DFT-PBEsol predicts that Cs<sub>2</sub>PbBrI<sub>3</sub> in Immm has a formation energy per atom of -1.39 eV/atom.
PET-MAD-S 1.6 (machine-learned potential) predicts that SnZn<sub>3</sub>TeSe<sub>3</sub> in Pm has a frequency of the lowest Γ-point optical mode (negative values denote imaginary frequencies) of 44.45 cm-1.